Computed values

beta-Ga2O3 in C2/m, N on O's site next to Zn on Ga's site, charge +3, spin 1/2, on the Ga site with 4 O at a mean 1.84 Å and the O site with 3 Ga at a mean 1.91 Å, about Cs symmetry, nucleus: N with 2 O at 1.36 Å, part of the defect and with the most spin; HSE06; isotropic part of the nitrogen-14 hyperfine tensor: 39.2 MHz; ¹⁴N anisotropic hyperfine constant b (A∥ = a + 2b): 40.4 MHz; e²Qq/h (¹⁴N): 4.61 MHz; asymmetry parameter η: 0.32; ∫(ρ↑ − ρ↓) dV over the atom's Voronoi cell: 0.658 electrons; l = 0 projected spin population in the atom's PAW sphere: 0.022 electrons
amorphous In-Ga-Zn oxide (In:Ga:Zn = 1:4:1), Ga atom (bonded to 5 O at 1.84 to 2.23 Å), defect-free, quenched sample 8; LAK on r2SCAN geometries (remark: such values missed their lab check; a learned potential made the glass); quadrupole interaction constant C_Q of the ⁷¹Ga nucleus: -24.1 MHz
exchange reaction Al(CH3)2Cl(g) + GeH4(g) → AlH(CH3)Cl(g) + GeH3CH3(g); transition-state theory with Eckart tunneling on PBE0-D3(BJ)//ωB97X-D3(BJ) (remark: not checked against measurements); common logarithm of the high-pressure limiting rate coefficient in cm³ molecule⁻¹ s⁻¹ at 100 °C: -29.5; common logarithm of the high-pressure limiting rate coefficient in cm³ molecule⁻¹ s⁻¹ at 200 °C: -26.2; common logarithm of the high-pressure limiting rate coefficient in cm³ molecule⁻¹ s⁻¹ at 300 °C: -24.0; common logarithm of the high-pressure limiting rate coefficient in cm³ molecule⁻¹ s⁻¹ at 400 °C: -22.4
the reaction CF3CO* → CCF3* + O* on Ir(100); optB88-vdW//rev-vdW-DF2 (remark: not checked against measurements); reaction energy with each species adsorbed separately: -0.22 eV
bare m-ZrO2(-111) surface, surface O atom (bonded to 2 Zr, and to Ti of the adsorbate; 0.1 Å above the adsorbate-free surface's top heavy atom) beside intact adsorbed Ti(NMe2)4, coverage 0.75 per nm²; PBEsol ΔSCF on r2SCAN+rVV10 geometries (remark: its lab check passed, but had no case like this); E_B(O 1s) (adsorbate-free surface E_vac = 0, calibrated to one experimental line): 534.69 eV; O 1s chemical shift referenced to the substrate's own O 1s line: -0.65 eV
gaseous BH, name: boron monohydride; binary-encounter-Bethe (BEB) theory on G0W0 levels//ωB97X-D3(BJ) (remark: not checked against measurements); total electron-impact ionization cross section at 10 eV: 0.0480 Å²; total electron-impact ionization cross section at 12 eV: 0.403 Å²; total electron-impact ionization cross section at 15 eV: 0.877 Å²; total electron-impact ionization cross section at 20 eV: 1.53 Å²; total electron-impact ionization cross section at 30 eV: 2.39 Å²; total electron-impact ionization cross section at 50 eV: 2.87 Å²
SiH3SiHSiH3/iPr-amd-covered CoSi2(111) (Si-terminated, 1.3 iPr-amd/nm²), 1.49 nm² cell, iPr-amd: N,N'-diisopropylacetamidinate; rev-vdW-DF2 (remark: an adsorbed state may be short-lived); Bader net charge Q_ads: -0.15 e; ΔΦ_ads: 0.23 eV; highest harmonic vibrational frequency of the adsorbate: 2127 cm-1
In-Ga-Zn oxide (amorphous, 3:1:2 metal atomic ratio), O atom (bonded to 1 In, 1 Ga and 1 Zn; 3.43 Å from the defect) at an O vacancy with one H 4.4 Å away (charge -1; as H on metal; the missing O was bonded to 3 In; the metals nearest to the vacant site are In at 1.5 Å, In at 2.2 Å, Ga at 2.5 Å, In at 2.7 Å and In at 3.5 Å); HSE06 on r2SCAN geometries (remark: such values missed their lab check; a learned potential made the glass; it may ionize in a larger cell; metals trap two of the electrons, and in HSE06 such forms are almost never as stable as charge +1; includes a lasting rearrangement of the glass); C_Q(¹⁷O): 3.21 MHz